r²SCAN+U run on AgMo3O16P3 in P-1 finished: Ag 4d orbital occupancy per atom = 9.9, band center ε_4d − E_VBM of occupied Ag states = -1.09 eV, Mo 4d orbital occupancy per atom = 3.5, band center ε_4d − E_VBM of occupied Mo states = -4.94 eV, P 3p orbital occupancy per atom = 1.0, band center ε_3p − E_VBM of occupied P states = -6.37 eV
r2SCAN run on CoNb8 in I4/mmm finished: magnetization M = 0.00 μB per atom
r²SCAN+rVV10 run on C12H9Br2NO2S in P-1 finished: magnitude of C_Q(S) = 8.82 MHz, highest ν_NQR(S) = 4.44 MHz
r2SCAN run on InZn2Pd in Cmcm finished: reflectance at 450 nm = 61 %, reflectance at 550 nm = 66 %, reflectance at 633 nm = 66 %, reflectance at 650 nm = 68 %